DFT-r2SCAN gives an O atom (bonded to 1 Ga and 2 Zn; 3.14 Å from the defect) at an O vacancy holding one H (charge +1; as H on metal; the missing O was bonded to 1 Ga and 3 Zn; nearest metals Ga at 1.8 Å, Zn at 2.1 Å, Zn at 2.6 Å, Zn at 2.8 Å and Ga at 3.2 Å) in amorphous Ga-Zn mixed oxide with a molar Ga-to-Zn ratio of 1:5 (remark: such values missed their lab check; a learned potential made the glass) a ¹⁷O NMR quadrupolar coupling parameter C_Q of 3.62 MHz and an asymmetry η$_Q$ of the quadrupole coupling tensor of 0.67.